Computed values

## amorphous In-Ga oxide (In:Ga = 1:5), Ga atom (bonded to 4 O; 3.12 Å from the defect) at an O vacancy with two H 4.2 and 7.2 Å away (charge +2; as one H on metal and a hydroxyl; the missing O was bonded to 3 Ga; the metals nearest to the vacant site are Ga at 1.9 Å, Ga at 2.2 Å, Ga at 2.3 Å, Ga at 3.0 Å and Ga at 3.0 Å)
HSE06 on r2SCAN geometries results
remark: such values missed their lab check; a learned potential made the glass
quadrupole coupling C_Q of ⁷¹Ga: 20.8 MHz